Simulation summary

With LDA, we obtain for In2PdRh [No. 123] (P4/mmm (form 1) before relaxation) a formation enthalpy of -0.5 eV per atom.